DFT results

compound & symmetry & functional & result \\
\hline
MnMoO6Sr2 & I4/m, no. 87 & r2SCAN+U & electron mass (in the ab plane) 0.82 m_e \\
Fe4Pd15Pt & P4/mmm & r²SCAN & net moment 0.94 μB/atom \\
LaNiPdY & Amm2, no. 38 & r²SCAN & field gradient Vzz (Ni) 4.52 ×10²¹ V/m²; field gradient's asymmetry (Ni) 0.94; quadrupole coupling size (Ni) 17.7 MHz; highest NQR line (Ni) 10.1 MHz; field gradient Vzz (Pd) 8.30 ×10²¹ V/m²; field gradient's asymmetry (Pd) 0.51 \\
Sc4AuZn3 & P4/mmm & r²SCAN & reflectance (450 nm) 42 %; reflectance (550 nm) 46 %; reflectance (633 nm) 49 %; reflectance (650 nm) 50 % \\
Ir4MgSn6 & I-42m, no. 121 & r²SCAN & volume 21.1 Å³/atom \\
Os2Ti5 & R-3m, no. 166 & r²SCAN & states at the Fermi level per eV per atom of its element (Ti 3d) 0.73; states at the Fermi level per eV per atom of its element (Os 5d) 0.12 \\
C2GaGeNb4 & P-6m2, no. 187 & r²SCAN & interband ε2 (3 eV) 17; interband ε2 (5 eV) 11 \\
double perovskite Ba2NbO6Tm & - & r2SCAN shifted to the HSE06 gap & onset of direct absorption at 10 per μm 4.95 eV; direct absorption at 589 nm 0.00 per μm; efficiency of an ideal solar cell 0.5 μm thick by direct absorption 0.0 % \\